According to HSE, BaCe2ZnS5 in No. 140 has a theoretical gap between filled and empty levels of 1.615 eV and a largest spin moment on one atom of 0.963 μB.
At the r²SCAN level, Cs3RbPd2Se4 in No. 8 shows an electron effective mass of 0.99 electron masses.
According to r²SCAN+rVV10, ScNiZn4 in No. 51 has a density of states within about 0.4 eV of the Fermi level of 0.454 states/eV per atom.
At the PET-OMat-S (machine-learned potential) level, Pt substituting for Ni (Pt_Ni) in Ir3Ni in No. 123 (substituted fraction x = 1/8) shows a substitution energy of 0.19 eV.
At the r²SCAN level, Zr substituting for Ti in TiO2-II in Pbcn (1 in 16) shows a lattice constant a of 4.577 Å, a lattice constant b of 5.529 Å, a lattice constant c of 4.913 Å, a mean distance from the doped site to its 6 nearest neighbours of 2.087 Å and a change in volume per atom of 1.374 %.
At the r²SCAN level, Ge substituting for Sn (Ge_Sn) (site 2 of 2) in Sr9Sn3O2 in No. 164 (substituted fraction x = 1/6) shows a lattice constant a of 7.362 Å, a lattice constant c of 9.021 Å, a mean distance from the doped site to its 12 nearest neighbours of 3.665 Å and a change in volume per atom of -1.036 %.
According to GGA-PBEsol, a neutral Y vacancy in YMo2Si2C in P4/mmm (48-atom cell, from the pure elements) has a formation energy of 4.81 eV.
According to PET-OMat-S (machine-learned potential), a neutral In vacancy in Cu2InAlO4 in C2/m (32-atom cell, from the pure elements) has a formation energy of 4.74 eV.
At the HSE level, a neutral Te vacancy defect (Vac_Te) (site 2 of 2) in Zn5S2SeTe2 in No. 160 (pure-element reservoirs, 40-atom supercell) (remark: doubtful: it includes the strain energy of another functional's geometry) shows a formation energy of 2.92 eV.
At the r²SCAN level, a neutral Ta-on-Sb antisite in Ta2NbSb in P42/mmc (32-atom cell, from the pure elements) shows a formation energy of 0.69 eV.
According to GGA-PBEsol, Cs2K2ZnSb2 in No. 166 has an elastic constant C33 of 32.08 GPa, an elastic constant C44 of 3.95 GPa, a Poisson's ratio (Hill average) of 0.276, a longitudinal speed of sound in a polycrystal of 2.432 km/s, a transverse speed of sound in a polycrystal of 1.352 km/s and an elastic Debye temperature of 125.4 K.
At the PBEsol+D3(BJ) level, Bi substituting for Se (Bi_Se) in Ag2HgGeS2Se2 in No. 42 (substituted fraction x = 1/8) (remark: doubtful: it includes the strain energy of another functional's geometry) shows a substitution energy of 0.99 eV.
At the MACE-MPA-0 (machine-learned potential) level, NbRu2RhAl2 in P4mm (remark: without LO-TO splitting) shows a highest zone-center phonon of 349 cm⁻¹.
At the r²SCAN level, Mn substituting for Cr (Mn_Cr) (site 1 of 2) in MoCrC2 in No. 164 (substituted fraction x = 1/8) shows a substitution energy of 0.27 eV.
At the vdW-DF3-opt2 level, the (110) face of MgScIrNi in No. 216 (d_slab = 11.0 Å) shows a work function of 4.16 eV.
According to GAM, the (100) face of ScGeTaO6 in No. 102 (d_slab = 7.0 Å) has an electron affinity of 4.65 eV.
According to HSE, Mo3Te4 in No. 148 (remark: doubtful) has a theoretical gap between filled and empty levels of 0.134 eV.
According to PET-OMat-S (machine-learned potential), LaCrF6 in No. 225 has a bulk modulus of 76 GPa.
At the GFN1-xTB (tight binding) level, In3GaN4 in No. 121 shows a bulk modulus of 82 GPa.
According to r²SCAN, Pd substituting for Co in Co2ZrSi2 in I4/mmm (1 in 10) has a lattice constant a of 3.733 Å, a lattice constant c of 9.702 Å, a mean distance from the doped site to its 4 nearest neighbours of 2.340 Å and a change in volume per atom of 1.798 %.
At the r²SCAN level, Cd substituting for In (4-fold site) in a sheet of ZnIn2S4 (1 in 8) shows a lattice constant a of 3.856 Å, a height between the outermost atoms of 9.506 Å, a mean distance from the doped site to its 4 nearest neighbours of 2.508 Å and a change in area per atom of -1.492 %.
At the r²SCAN level, the (110) face of Fe4Rh5Zn in No. 123 (d_slab = 6.3 Å) shows a work function of 4.76 eV.
At the GGA-PBEsol level, Pb6Te3Se2S in No. 25 (remark: doubtful: the cell and its end members may not have kept one structure) shows an energy of mixing from Pb2TeSe and Pb2TeS in the Pmmm structure of 3.255 meV/atom.
According to r²SCAN, IrCuAl2 in No. 67 has a density of states within about 0.2 eV of the Fermi level of 0.074 states/eV per atom.